Computed values

HSE06 run on NiScC2, (100) slab, film thickness ~8 Å finished: workfunction = 3.7 eV
HISS run on Ag5Zr(100) slab (C2/m, #12), slab thickness = 13.1 Å finished: workfunction = 4.3 eV
vdW-DF-C09 run on Ni2PtW(100) slab (I-4m2, #119), slab thickness = 5.5 Å finished: workfunction = 4.8 eV
PBEsol run on TiCr2, (10-10) film, about 8 Å thick, with Mn for the outermost Cr finished: workfunction = 4.1 eV
HSE06 run on TaW5Mo4 (P4/mmm), (110) surface, 8.9 Å film finished: workfunction = 4.9 eV
r2SCAN run on RhMo(110) slab (P4/mmm, #123), slab thickness = 11.5 Å finished: workfunction = 4.5 eV
r2SCAN+SOC run on Zr4HfC4(101) slab (I4/m, #87), slab thickness = 11.8 Å finished: workfunction = 2.9 eV
BLYP run on IrMgGe(100) slab (P4/nmm, #129), slab thickness = 8.2 Å finished: workfunction = 3.6 eV